DFT results

r²SCAN+rVV10 gives a single O adatom on Ta(100) a minimum adatom–Ta distance at the TS of the lowest-barrier hop of 1.96 Å, a height above the topmost atom of the clean surface at the saddle point of the lowest-barrier hop of 1.21 Å, a QTAIM (Bader) charge at the saddle point of the lowest-barrier hop of -1.22 e and a magnitude of the adatom's Hirshfeld magnetic moment (spin only) at the easiest hop's transition state of 0.00 Bohr magnetons.